DFT results

oxygen adsorbed on Mo(110) after dosing 10 L O2 at 300 K by kinetic Monte Carlo on the mean of r2SCAN and BEEF-vdW → surface coverage of O atoms 0.65 ML
surface oxygen on a monolayer Pd film on Ru(0001) after 1 × 10⁻⁶ Torr·s of O2 at 450 K by kinetic Monte Carlo on r2SCAN (VASP) → surface coverage of O atoms 0.00 ML